trigonal Al₃Ni₂ [P3̄m1], B diffusing interstitially, B on the Ni site with that Ni atom displaced, fastest direction, in the (001) plane, 1 bar each of B₂H₆ and H₂, dilute limit, no compound formation
functional: RPBE + harmonic transition-state theory on rescaled r²SCAN geometries and vibrations
remark: not checked against measurements; the lowest interstitial has a host atom off its site, which may take a high barrier to reach; in the undisturbed crystal it would dissolve less, bind to vacancies more strongly and perhaps move faster; reaching this path from the most stable site may cost more
log10 P (permeability in atoms/m/s, T = 100 °C): -3.4
log10 P (permeability in atoms/m/s, T = 400 °C): 10.6

trigonal Nb₂N (diniobium nitride) [P3̄1m], F diffusing interstitially, fastest direction, in the (001) plane, at 1 bar F₂, assuming a dilute solution and no compound formation
functional: RPBE + harmonic transition-state theory on rescaled r²SCAN geometries and vibrations
remark: not checked against measurements; one hop wasn't confirmed by a DFT saddle, so a barrier may be higher
log10 P (permeability in atoms/m/s, T = 100 °C): 10.4
log10 P (permeability in atoms/m/s, T = 400 °C): 13.5
log10 P (permeability in atoms/m/s, T = 800 °C): 15.1